{"formula": "SiBr(CH3)3 on Mo(110)", "xc": "RPBE//rev-vdW-DF2", "remark": "the same calculation in rev-vdW-DF2 missed its lab check", "adsorption energy, with more negative values meaning stronger binding [eV]": 0.15, "formation energy with CH4(g), SiH4(g), HBr(g) and H2(g) as reference species [eV]": 0.26}
{"formula": "NbCl5 adsorbed on hydroxylated monoclinic ZrO2(-111), with 4.5 bridging OH per nm²", "case": "coverage 0.75 per nm², intact", "xc": "rev-vdW-DF2//r²SCAN+rVV10", "remark": "not checked against measurements; a bond of the surface opens", "Ead (negative values indicate attraction to the surface) [eV]": -2.44}
{"formula": "Rh(EtCp)(CO)2 adsorbed on Rh(111)", "xc": "rev-vdW-DF2", "remark": "this method missed its lab check", "adsorption energy, with more negative values meaning stronger binding [eV]": -3.37, "formation energy ΔEf with respect to solid rhodium and gaseous CH4, H2O and H2 [eV]": 7.86}
{"formula": "Ti(OMe)4 adsorbed on hydroxylated α-Al2O3(0001), with 15.3 bridging OH per nm²", "case": "undissociated, 0.73 molecules/nm²", "xc": "rev-vdW-DF2//r²SCAN+rVV10", "remark": "not checked against measurements; counts from the monomer, though the vapour can be largely dimers", "Ead (negative values indicate attraction to the surface) [eV]": -1.18}
{"formula": "atomic H adsorbed on Si0.5Ge0.5(100)-(2×1), with one Cl on each dimer atom", "case": "at an adsorbate coverage of 0.82 per square nanometre", "xc": "ωB97M-V//r²SCAN+rVV10", "remark": "not checked against measurements; one random arrangement of the alloy; a bond of the surface opens", "Ead (negative values indicate attraction to the surface) [eV]": -1.56, "adsorption energy relative to ½ H2 [eV]": 0.80}
{"formula": "Si2H6 adsorbed on Ni/Si-terminated NiSi(111) precovered with 1.9 acac per nm²", "case": "1.54 nm² cell, acac: acetylacetonate", "xc": "r²SCAN+rVV10//rev-vdW-DF2", "remark": "the same calculation in rev-vdW-DF2 missed its lab check on clean surfaces", "adsorption energy, with more negative values meaning stronger binding [eV]": -0.45}
{"formula": "Ru(C6H6)(tmm) adsorbed on Ru(0001)", "case": "tmm: trimethylenemethane", "xc": "r²SCAN+rVV10//rev-vdW-DF2", "remark": "the same calculation in rev-vdW-DF2 missed its lab check", "adsorption energy, with more negative values meaning stronger binding [eV]": -2.09, "formation energy, ΔE_form, using solid Ru, CH4 gas and H2 gas as references [eV]": 11.53}
{"formula": "GaF3 adsorbed on bare Cu(111)", "case": "coverage 1.14 per nm², intact", "xc": "rev-vdW-DF2", "remark": "the same calculation in r2SCAN+rVV10 missed its lab check", "Ead (negative values indicate attraction to the surface) [eV]": -1.41}